Calculated properties

an N dangling bond (backed by two Si) near the interface of Si3N4 on the polar faces of Al0.25Ga0.75N (5.3 Å into the amorphous Si3N4 from interface 1, the metal face, (0001), of Al0.25Ga0.75N against Si3N4) was studied in r2SCAN meta-GGA (remark: one site in one model; the same calculation in HSE06 missed its lab check), where its energy of the +1/0 transition level relative to the valence-band edge of Al$_{0.25}$Ga$_{0.75}$N equals 1.17 eV and its energy of the 0/-1 transition level relative to the valence-band edge of Al$_{0.25}$Ga$_{0.75}$N equals 1.60 eV.
near-interface V_O, SiO$_{2}$ on the polar faces of Al$_{0.25}$Ga$_{0.75}$N (5.8 Å into the amorphous SiO2 from interface 2, the N face, (000-1), of Al0.25Ga0.75N against SiO2, at a site bonded to 2 Si) was studied in TASK (remark: one site in one model; a metastable level in HSE06; a nearby site is lower; a lower state of another sort isn't counted; not converged with the cell's size; the same calculation in HSE06 missed its lab check), where its energy of the +2/+1 transition level relative to the valence-band edge of Al$_{0.25}$Ga$_{0.75}$N equals 0.49 eV.